PET-OMat-S (machine-learned potential) gives Ca4Ir4Ru3Au (space group P2/m) (remark: doubtful: the cell and its end members may not have kept one structure) an energy of mixing from CaIrAu and CaIrRu in the Imma structure of -8.931 meV/atom. DFT-r2SCAN gives AuRuIr$_2$Ca$_2$ (space group C2/m, No. 12) (remark: doubtful: the cell and its end members may not have kept one structure) an energy of mixing from CaIrAu and CaIrRu in the Imma structure of -7.950 meV/atom.